{"formula": "MoOCl3 adsorbed on Si-terminated Mo3Si(110)", "xc": "rev-vdW-DF2", "maximum Mo–Cl bond distance in the adsorbate [Å]": 2.57, "d(Mo–O) in the adsorbate [Å]": 2.16}